DFT results

Calculations on Na2CdSnSe2S2 (C2) with DFT-LDA (remark: doubtful: it includes the strain energy of another functional's geometry) yield a mixing energy relative to Na2CdSnS4 and Na2CdSnSe4 in the I-4 structure of 1.503 meV per atom. Calculations on Na2CdSnSe3S (P1) with DFT-LDA (remark: doubtful: it includes the strain energy of another functional's geometry) yield a mixing energy relative to Na2CdSnS4 and Na2CdSnSe4 in the I-4 structure of 0.380 meV per atom.